Simulation summary

Task: estimate the r2SCAN+rVV10 result for the W(110)/Al₀.₆₇Sc₀.₃₃N(0001)/Mo(110) capacitor, listed top to bottom, with wurtzite Al₀.₆₇Sc₀.₃₃N, short-circuited (8 cation planes thick, ordered alloy with zigzag chains of the rarer cation, bcc Mo and bcc W strained to fit the film, abrupt single-domain model, polarized away from the top interface, planes counted from the interface that the polarization points away from) (remark: not checked against measurements).
Answer: layer-resolved density of states at E_F for cation layer 1 0.051 per eV per cation, layer-resolved density of states at E_F for cation layer 2 0.0050 per eV per cation, layer-resolved density of states at E_F for cation layer 3 0.00066 per eV per cation, layer-resolved density of states at E_F for cation layer 4 0.00012 per eV per cation, layer-resolved density of states at E_F for cation layer 5 0.00027 per eV per cation and layer-resolved density of states at E_F for cation layer 6 0.0014 per eV per cation

Q: What does r2SCAN+rVV10 give for a shorted capacitor of polar (Pca21) ZrO2 (001) between Mo(110) electrodes (8 cation planes thick, bcc Mo strained to fit the film, abrupt single-domain model, polarization counted from cubic fluorite, with 1/2 O removed for each outermost cation at its top interface, polarized away from the top interface, planes counted from the interface that the polarization points away from) (remark: not checked against measurements)?
A: The layer-resolved density of states at E_F for cation layer 1 is 0.16 per eV per cation, the layer-resolved density of states at E_F for cation layer 2 is 0.0092 per eV per cation, the layer-resolved density of states at E_F for cation layer 3 is 0.00062 per eV per cation, the layer-resolved density of states at E_F for cation layer 4 is 6.2e-05 per eV per cation, the layer-resolved density of states at E_F for cation layer 5 is 5.1e-05 per eV per cation and the layer-resolved density of states at E_F for cation layer 6 is 0.00059 per eV per cation.

Task: estimate the r2SCAN+rVV10 result for (0001)-oriented wurtzite Al₀.₆₇Sc₀.₃₃N between short-circuited titanium-terminated TiN(111) electrodes (8 cation planes thick, ordered alloy with zigzag chains of the rarer cation, rock-salt TiN strained to fit the film, abrupt single-domain model, polarized from bottom to top, with one N moved from the film's outermost layer into the electrode at the top interface, one per 55 Å², neutral cell, planes counted from the interface that the polarization points away from) (remark: not checked against measurements; the electrode is strained by up to 5.6%).
Answer: layer-resolved density of states at E_F for cation layer 1 0.066 per eV per cation, layer-resolved density of states at E_F for cation layer 2 0.0083 per eV per cation, layer-resolved density of states at E_F for cation layer 3 0.00096 per eV per cation, layer-resolved density of states at E_F for cation layer 4 0.00013 per eV per cation, layer-resolved density of states at E_F for cation layer 5 0.00022 per eV per cation and layer-resolved density of states at E_F for cation layer 6 0.00070 per eV per cation

Task: estimate the r2SCAN+rVV10 result for the Pt(111)/wz-Al₀.₆₇Sc₀.₃₃N(0001)/Pt(111) heterostructure under short-circuit conditions (8 cation planes thick, ordered alloy with zigzag chains of the rarer cation, fcc Pt strained to fit the film, single domain, with In in place of all the outermost cations at its top interface, polarized away from the top interface, planes counted from the interface that the polarization points away from) (remark: not checked against measurements; an interface reacted).
Answer: layer-resolved density of states at E_F for cation layer 1 0.18 per eV per cation, layer-resolved density of states at E_F for cation layer 2 0.013 per eV per cation, layer-resolved density of states at E_F for cation layer 3 0.0037 per eV per cation, layer-resolved density of states at E_F for cation layer 4 0.00065 per eV per cation, layer-resolved density of states at E_F for cation layer 5 0.00058 per eV per cation and layer-resolved density of states at E_F for cation layer 6 0.00098 per eV per cation

Task: estimate the r2SCAN+rVV10 result for a shorted capacitor with a tetragonal PbTiO₃ (001) ferroelectric layer (P4mm) on SrRuO₃(001) with SrO termination and under Al(001) (17 cation planes thick, ending in TiO2, cubic perovskite SrRuO3 and fcc Al strained to fit the film, abrupt single-domain model, polarized away from the top interface, reached by spontaneous reversal from the opposite polarity, planes counted from the interface that the polarization points away from) (remark: not checked against measurements; an electrode reconstructed).
Answer: layer-resolved density of states at E_F for cation layer 1 0.44 per eV per cation, layer-resolved density of states at E_F for cation layer 2 0.0080 per eV per cation, layer-resolved density of states at E_F for cation layer 3 0.39 per eV per cation, layer-resolved density of states at E_F for cation layer 4 0.0035 per eV per cation, layer-resolved density of states at E_F for cation layer 5 0.30 per eV per cation and layer-resolved density of states at E_F for cation layer 6 0.0027 per eV per cation